Calculated properties

Sn$_5$GeSi$_3$C (Cm, No. 8) by DFT (r2SCAN) => density of states within about 0.4 eV of the Fermi level 0.065 states/eV per atom, highest zone-centre vibration of the computed cell 547.4 cm⁻¹, energy of mixing from Sn5GeSi4 and Sn5GeC4 in the Imm2 structure 51.09 meV/atom
Sc$_3$Hf$_2$AlRh$_6$ intermetallic (Immm, No. 71) by DFT (r2SCAN) => density of states within about 0.4 eV of the Fermi level 0.552 states/eV per atom